First-principles data

Compound, Symmetry, System, Theory, Remark, ⁷⁵As A-tensor principal value closest to zero [MHz], ⁷⁵As principal hyperfine coupling constant of intermediate magnitude [MHz], Largest-magnitude principal value of the ⁷⁵As hyperfine tensor [MHz]
zinc blende gallium arsenide, F-43m, "Ga_{As} defect, charge +1, spin 3/2, about Td symmetry, nucleus: As with 4 Ga at 2.45 Å, 6.95 Å from the atom with the most spin, mean of 12 alike", HSE06, the ground state is unsure; the isotropic part lacks core polarization; in a test radical the isotropic part was over 25% off the all-electron value, -0.09, -0.10, 1.17